Simulation summary

With r2SCAN+rVV10, we obtain for the etch step (*O)3SiCl + HF(g) + NH3(g) → (*O)2SiClF + *OH + NH3(g) (HF breaking the Si-O back bond, with NH3 as the proton's relay) on SiO2(101) (α-cristobalite, 4.9 Cl/nm²) (cell area 1.63 nm²) a vacuum-aligned HOMO level of the starting slab of -8.57 eV, an E_LUMO (slab, before reaction, vs. vacuum) of -1.77 eV, a highest occupied energy level of the slab relative to vacuum after the reaction step and removal of any gaseous product of -8.40 eV and a lowest unoccupied energy level of the slab relative to vacuum after the reaction step and removal of any gaseous product of -1.76 eV.